Q: What does HSE06 give for In4Zn4PO9 (Cm) (far configuration)?
A: The computed max. energy gap near EF is 0.256 eV and the computed energy separation between the highest filled and lowest empty states is 0.000 eV.

Task: estimate the EAM (force field) result for the (010) surface of TiMo3 (Cmmm) (4.5 Å film).
Answer: specific surface energy 2.0 J/m^2

Task: estimate the r²SCANh result for H2VO3 (C2/c) (remark: doubtful).
Answer: computed max. energy gap near EF 2.338 eV

Q: What does r²SCAN give for θ-Ga2Cu (001) (thickness t = 5.8 Å)?
A: The density of states N(E) averaged over approximately EF ± 0.2 eV is 0.473 states/eV per atom.

Task: estimate the GLLB-SC result for AsPN2F4 (Cm) (remark: doubtful).
Answer: hole effective mass mh* harmonically averaged over directions 4.043 m_0

Task: estimate the HSE06 result for copper incorporated on the palladium sublattice in half-Heusler PdZrGe (1 out of 16).
Answer: computed max. energy gap near EF 0.705 eV and computed energy separation between the highest filled and lowest empty states 0.000 eV

Task: estimate the PBEsol result for CoTi3S6 (R-3).
Answer: volume 16 Å³ per atom

Task: estimate the HSE03 result for RuTi4 (10-10) (R-3m) (thickness t = 6.4 Å).
Answer: density of states N(E) averaged over approximately EF ± 0.2 eV 0.926 states/eV per atom

Task: estimate the r²SCAN result for Au4Pd3Y (C2/m).
Answer: density of states N(E) averaged over approximately EF ± 0.4 eV 0.459 states/eV per atom

Q: What does PET-OMat-S (machine-learned potential) give for the neutral carbon vacancy (next to 6 W) in W3Ta3C2N4 (P3m1) (relative to the pure elements, supercell of 48 atoms)?
A: The ΔEf is 1.7 eV.

Task: estimate the HSE06 result for mercury incorporated on the aluminum sublattice in BiAl2SbO8 (Cmmm) (1 out of 4) (remark: doubtful).
Answer: total magnetic moment per cell 0.000 μB and highest spin moment of any atom 0.000 μB

Q: What does PBEsol give for Lu substituting for Sc (site 2 of 2) in Sc3S4 (Cmmm) (1 in 12)?
A: The density of states N(E) averaged over approximately EF ± 0.4 eV is 0.269 states/eV per atom.

Task: estimate the r²SCAN result for Sn4In4RuMn3 (P4) (remark: doubtful: it includes the strain energy of another functional's geometry).
Answer: ΔEf 0.0 eV atom⁻¹

Q: What does PET-OMat-S (machine-learned potential) give for Cu6Au5Pt (Immm)?
A: The ΔEf is -0.1 eV atom⁻¹.

Q: What does SevenNet-0 (machine-learned potential) give for Ru4Cs2As3P (Amm2)?
A: The bulk modulus B0 is 39 GPa.

Task: estimate the EAM (force field) result for Cu2NiCo (R-3m).
Answer: elastic stiffness coefficient c44 58.28 GPa, Poisson's ratio (Voigt–Reuss–Hill average) 0.293, vL (polycrystal) 5.099 km/s, transverse elastic wave velocity in the polycrystal 2.760 km/s and Debye temperature ΘD from the average sound velocity 407.6 K

Q: What does HSE06 give for Zn4Cd2S3Se3 (P3m1)?
A: The computed max. energy gap near EF is 1.711 eV and the computed energy separation between the highest filled and lowest empty states is 1.711 eV.

Q: What does r²SCAN give for InLi2SbSe4 (100) (I-4m2) (thickness t = 11.1 Å)?
A: The mean nearest-neighbour distance is 2.660 angstrom, the film thickness t from the outermost nuclear positions is 9.101 angstrom and the minimum nearest-neighbour distance is 2.611 angstrom.

Q: What does r²SCAN-L give for Rh3TiZr2 (Immm)?
A: The density of states N(E) averaged over approximately EF ± 0.2 eV is 0.476 states/eV per atom.

Q: What does MACE-MPA-0 (machine-learned potential) give for CrZrTaC3 (Imm2) (remark: without LO-TO splitting)?
A: The highest Γ-point phonon frequency is 650 1/cm.

Task: estimate the r²SCAN+SOC result for ThLi2K2S4 (010) (C2/m) (thickness t = 6.2 Å) (remark: doubtful: it includes the strain energy of another functional's geometry).
Answer: specific surface energy 0.8 J/m^2

Q: What does r²SCAN+D4 give for Mg2Ga10B3N3P12 (Cm) (far pair)?
A: The computed max. energy gap near EF is 0.880 eV and the computed energy separation between the highest filled and lowest empty states is 0.000 eV.

Q: What does HSE06 give for MgCa5 (P4/mmm) (remark: doubtful: it includes the strain energy of another functional's geometry)?
A: The ΔEf is 0.0 eV atom⁻¹.

Task: estimate the r²SCAN result for mercury incorporated on the indium sublattice (next to 4 Hf, 4 In and 4 Mg) in In3Hf2Mg (P4/mmm) (with 8.33% mercury).
Answer: mean dopant-site bond length (CN = 12) 3.116 angstrom and ΔV_atom/V_atom -0.558 %